DFT results

Within the study of doping limits (r2SCAN, against HSE06's band edges), Sr3BN3 (P4/mmm) is found to have a p-type doping limit above the VBM of -0.12 eV and an n-type Fermi-level limit below EC of -0.58 eV.
KPd2TlAl (I4/mmm) was studied in r2SCAN+rVV10, where its cell volume per atom equals 22 Å³/atom.
Within r²SCAN, sodium hafnium fluoride (Na2HfF6) (C2/c) is found to have a volumetric mass density of 4.88 g cm⁻³ and a cohesive energy of 5.16 eV/atom.
In the lab, Pd2MnGe (Fm-3m) shows a saturation moment per atom of 0.8 μB (L2_1, additional phase present). Within r²SCAN, full-Heusler Pd2MnGe is found to have a net magnetization of 1.1 μB per atom.
Within r²SCAN, In2O3: In2O3 with 4 F added and 1 O removed, in charge state −1, structure ad4485 is found to have a ΔE vs. initial structure of 0.01 eV.
the TiC/HfO2 (2.75 nm)/SiO2 (0.4 nm) stack with 1 Sc in the cap plane, 3 vacancies in the oxygen plane and 4 vacancies in the contact plane was studied in GGA-PBEsol, where its interface separation work (W_sep) equals 8.41 J/m^2.
The (0001) surface of C14 Laves phase KAg2 was studied in r²SCAN, where its surface energy per unit area equals 0.4 J/m^2.
Within r²SCAN, rubidium barium bismuth fluoride (RbBaBiF6) (Imm2) is found to have a net magnetization of 0.0 μB per atom.
The (0001) surface of Mg (P63/mmc) was studied in r²SCAN, where its surface energy per unit area equals 0.6 J/m^2.
Ca in GaN was studied in VASP (PBE+U), where its Et − Ev equals 0.6873 eV, its hole-capture barrier energy equals 0.0365 eV and its log₁₀ Cp equals -5.40 cm³/s.
Rb2SnI2Cl2 (I4/mmm) was studied in HSE, where its theoretical band gap equals 1.9 eV.
The (101) surface of Re-Ir compound ReIr (Pmma) was studied in r²SCAN, where its surface energy per unit area equals 3.6 J/m^2.